Simulation summary

At the r2SCAN+D3(BJ) level, 6H-SiC (started as P63mc) (remark: doubtful: it includes the strain energy of another functional's geometry) shows an E − E(Pmma) of -908.8 meV per atom.